Formula  System  Method  Remark  ¹⁷O quadrupole coupling constant (C_Q) [MHz]  EFG tensor asymmetry
amorphous oxide of In and Ga in the atomic ratio 1:5  O atom (bonded to 3 Ga; 2.98 Å from the defect) at an O vacancy (charge 0; the missing O was bonded to 1 In and 2 Ga; nearest metals Ga at 1.5 Å, Ga at 1.7 Å, In at 2.2 Å, Ga at 3.5 Å and Ga at 3.6 Å)  r2SCAN  such values missed their lab check; a learned potential made the glass; the sign means little, as η is near 1  4.50  1